{"compound": "Ba4Cd", "space_group": "I4/m", "method": "DFT-PBEsol", "remark": "without LO-TO splitting", "maximum zone-center phonon frequency (no LO-TO splitting) [1/cm]": 88}
{"compound": "HfSH2", "space_group": "Pmn2_1", "system": "in the HfSeH2 lattice", "method": "MACE-MPA-0 (machine-learned potential)", "remark": "without LO-TO splitting", "maximum zone-center phonon frequency (no LO-TO splitting) [1/cm]": 1306}
{"compound": "HfTi5Mo2Ga4", "space_group": "C2/m", "system": "(001)-plane biaxial strain: +2.4%", "method": "DFT-r2SCAN", "remark": "without LO-TO splitting", "maximum zone-center phonon frequency (no LO-TO splitting) [1/cm]": 290}
{"compound": "ScIn4N5", "space_group": "I-4m2", "method": "DFT-r2SCAN", "remark": "without LO-TO splitting", "maximum zone-center phonon frequency (no LO-TO splitting) [1/cm]": 627}
{"compound": "In4Al2N5Sb", "space_group": "P3m1", "method": "PET-MAD-S 1.6 (machine-learned potential)", "remark": "without LO-TO splitting", "maximum zone-center phonon frequency (no LO-TO splitting) [1/cm]": 781}
{"compound": "CuIn3Sb2Te2", "space_group": "P-4m2", "method": "DFT-r2SCAN", "remark": "without LO-TO splitting", "maximum zone-center phonon frequency (no LO-TO splitting) [1/cm]": 184}
{"compound": "RbLaIn2Cl6", "space_group": "R3", "system": "+1.6% biaxial strain in the (10-10) plane, other dimensions held", "method": "DFT-r2SCAN", "remark": "without LO-TO splitting", "maximum zone-center phonon frequency (no LO-TO splitting) [1/cm]": 240}
{"compound": "RbHBrI", "space_group": "Pm", "system": "on the lattice of CsHBrI", "method": "DFT-r2SCAN", "remark": "without LO-TO splitting", "maximum zone-center phonon frequency (no LO-TO splitting) [1/cm]": 1104}
{"compound": "BaCu2GeSe4", "space_group": "I222", "method": "DFT-PBEsol", "remark": "without LO-TO splitting", "maximum zone-center phonon frequency (no LO-TO splitting) [1/cm]": 279}
{"compound": "Li2ZnSiSe4", "space_group": "I-4", "method": "DFT-HSE06", "remark": "without LO-TO splitting", "maximum zone-center phonon frequency (no LO-TO splitting) [1/cm]": 421}
{"compound": "CsScSeTe", "space_group": "R3m", "method": "DFT-r2SCAN", "remark": "without LO-TO splitting", "maximum zone-center phonon frequency (no LO-TO splitting) [1/cm]": 251}
{"compound": "Ba2Pt2Zn", "space_group": "R-3m", "system": "in the Ba2Rh2Zn lattice", "method": "SevenNet-0 (machine-learned potential)", "remark": "doubtful: it relaxed to a cell whose proportions differ from the given one's by over 8%; without LO-TO splitting", "maximum zone-center phonon frequency (no LO-TO splitting) [1/cm]": 192}